First-principles data

h-boron nitride [No. 194], complex of a substitutional beryllium impurity at the boron site and a substitutional beryllium impurity at the boron site, at the measured lattice, charge -1, spin 1/2, about C2 symmetry, nucleus: B with 3 N at 1.41 to 1.44 Å, 1.41 Å from the atom with the most spin; DD-PBE0 on HSE06 geometries; isotropic ¹¹B hyperfine coupling a: -24.2 MHz; axial ¹¹B hyperfine coupling b (A∥ = a + 2b): 3.39 MHz; quadrupole coupling eQVzz/h of ¹¹B: 3.91 MHz; net spin on the atom (in its Voronoi cell): 0.007 electrons